According to r²SCAN, Hf3Mn2Ga6 [Pmmn] has an average Bader volume per Hf atom of 15.2 Å^3, an average Bader volume per Mn atom of 13.6 Å^3 and an average Bader volume per Ga atom of 18.1 Å^3. At the r2SCAN+rVV10 level, C₁₂H₁₇NO₄S [P2₁] shows an average Bader volume per C atom of 7.6 Å^3, an average Bader volume per H atom of 6.4 Å^3, an average Bader volume per O atom of 17.1 Å^3, an average Bader volume per N atom of 11.1 Å^3 and an average Bader volume per S atom of 6.1 Å^3. At the r²SCAN level, Sr₄RhZn₃ [Pmm2] shows an average Bader volume per Sr atom of 23.9 Å^3, an average Bader volume per Rh atom of 38.0 Å^3 and an average Bader volume per Zn atom of 34.9 Å^3. At the r²SCAN level, Ni₂ZnAl [Fm3̄m] shows an average Bader volume per Ni atom of 14.7 Å^3, an average Bader volume per Zn atom of 11.2 Å^3 and an average Bader volume per Al atom of 6.1 Å^3. According to r2SCAN+rVV10, CaCuBi₂ [P4/nmm] has an average Bader volume per Ca atom of 14.6 Å^3, an average Bader volume per Cu atom of 16.9 Å^3 and an average Bader volume per Bi atom of 34.8 Å^3. At the r2SCAN+rVV10 level, Ba₂Pt₄BiSb₃ [P4̄m2] shows an average Bader volume per Ba atom of 25.2 Å^3, an average Bader volume per Pt atom of 25.2 Å^3, an average Bader volume per Bi atom of 23.8 Å^3 and an average Bader volume per Sb atom of 23.0 Å^3. According to r²SCAN, Fe2Ni3Rh [Cmmm] has an average Bader volume per Fe atom of 10.5 Å^3, an average Bader volume per Ni atom of 11.4 Å^3 and an average Bader volume per Rh atom of 15.0 Å^3. At the r²SCAN level, RbAg₅S₃ [P6̄2c] shows an average Bader volume per Rb atom of 26.5 Å^3, an average Bader volume per Ag atom of 21.5 Å^3 and an average Bader volume per S atom of 26.1 Å^3. At the r²SCAN level, Fe7Pt [Im-3m] shows an average Bader volume per Fe atom of 11.5 Å^3 and an average Bader volume per Pt atom of 18.6 Å^3. At the r²SCAN level, Ni₃AuZn₂ [P4/mmm] shows an average Bader volume per Ni atom of 11.5 Å^3, an average Bader volume per Au atom of 17.2 Å^3 and an average Bader volume per Zn atom of 11.1 Å^3. At the r2SCAN+rVV10 level, Rb₃Tl₃As₂ [Cmcm] shows an average Bader volume per Rb atom of 29.3 Å^3, an average Bader volume per Tl atom of 37.5 Å^3 and an average Bader volume per As atom of 36.2 Å^3. According to r²SCAN, LaNi₂SnN [Cmcm] has an average Bader volume per La atom of 19.6 Å^3, an average Bader volume per Ni atom of 14.3 Å^3, an average Bader volume per Sn atom of 21.2 Å^3 and an average Bader volume per N atom of 12.4 Å^3. At the r²SCAN level, ThNiAl [P6̄2m] shows an average Bader volume per Th atom of 22.9 Å^3, an average Bader volume per Ni atom of 20.6 Å^3 and an average Bader volume per Al atom of 14.6 Å^3. According to r²SCAN, SrZn₃(CO₃)₄ [R32] has an average Bader volume per Sr atom of 15.9 Å^3, an average Bader volume per Zn atom of 8.9 Å^3, an average Bader volume per C atom of 3.0 Å^3 and an average Bader volume per O atom of 13.1 Å^3. At the r2SCAN+rVV10 level, C₄H₆AgN₃ [Pna2₁] shows an average Bader volume per Ag atom of 21.8 Å^3, an average Bader volume per C atom of 8.5 Å^3, an average Bader volume per N atom of 12.9 Å^3 and an average Bader volume per H atom of 6.3 Å^3. At the r²SCAN level, Mg₃ZnBi [P2₁/m] shows an average Bader volume per Mg atom of 8.6 Å^3, an average Bader volume per Zn atom of 33.2 Å^3 and an average Bader volume per Bi atom of 55.9 Å^3. At the r²SCAN level, Li₄Ba [P6₃/mmc] shows an average Bader volume per Li atom of 5.6 Å^3 and an average Bader volume per Ba atom of 44.5 Å^3. According to r2SCAN+U, ZnMnP₂O₇ [P1̄] has an average Bader volume per Zn atom of 10.0 Å^3, an average Bader volume per Mn atom of 11.2 Å^3, an average Bader volume per P atom of 2.8 Å^3 and an average Bader volume per O atom of 14.4 Å^3. At the r²SCAN level, Zr₃Fe₇Co₂ [R3̄m] shows an average Bader volume per Zr atom of 14.3 Å^3, an average Bader volume per Fe atom of 14.1 Å^3 and an average Bader volume per Co atom of 14.0 Å^3. According to r²SCAN, LiNbTeO₆ [R3] has an average Bader volume per Li atom of 3.0 Å^3, an average Bader volume per Nb atom of 8.9 Å^3, an average Bader volume per Te atom of 8.2 Å^3 and an average Bader volume per O atom of 13.7 Å^3. At the r²SCAN level, La₄CoPd [C2/c] shows an average Bader volume per La atom of 28.7 Å^3, an average Bader volume per Co atom of 22.5 Å^3 and an average Bader volume per Pd atom of 34.5 Å^3. At the r²SCAN level, TaTcSi [P-62m] shows an average Bader volume per Ta atom of 13.5 Å^3, an average Bader volume per Tc atom of 16.5 Å^3 and an average Bader volume per Si atom of 13.9 Å^3. At the r2SCAN+rVV10 level, C12H20CoN6O8S2 [C2/m] shows an average Bader volume per Co atom of 9.1 Å^3, an average Bader volume per C atom of 9.9 Å^3, an average Bader volume per O atom of 16.6 Å^3, an average Bader volume per N atom of 12.2 Å^3, an average Bader volume per H atom of 4.3 Å^3 and an average Bader volume per S atom of 32.0 Å^3. According to r²SCAN, BaCu₄Ge₂ [Cmmm] has an average Bader volume per Ba atom of 26.6 Å^3, an average Bader volume per Cu atom of 14.3 Å^3 and an average Bader volume per Ge atom of 23.0 Å^3.